r2SCAN run on Rh₂Si (Pnma) finished: D(EF) = 0.75 per eV per atom
r2SCAN run on Ca3Ag2Ga7 (R-3m) finished: ε2 at 0.5 eV excluding the intraband (Drude) term = 85, ε2 at 0.75 eV excluding the intraband (Drude) term = 54, ε2 at 1 eV excluding the intraband (Drude) term = 42, ε2 at 1.25 eV excluding the intraband (Drude) term = 33, ε2 at 1.5 eV excluding the intraband (Drude) term = 25, ε2 at 2 eV excluding the intraband (Drude) term = 18
r2SCAN run on Mg₂HfAl₅ (I4/mmm) finished: Bader volume averaged over Mg sites = 6.7 Å³, Bader volume averaged over Hf sites = 17.2 Å³, Bader volume averaged over Al sites = 22.2 Å³
r2SCAN run on LiCeBe2H8 (P-3) finished: closest Be–H contact distance = 1.41 angstrom, closest Li–H contact distance = 1.92 angstrom, closest Ce–H contact distance = 2.36 angstrom